Calculated properties

With DFT-PBEsol, we obtain for Ag1 Al3 (C2/c) (on the lattice of CuAl3) a resistivity at 300 K of 6 μΩ cm.
Calculations on As4 Ga3 In4 Sb3 (R3m) with DFT (LDA) (remark: doubtful: it includes the strain energy of another functional's geometry) yield a formation energy of -0.1 eV per atom.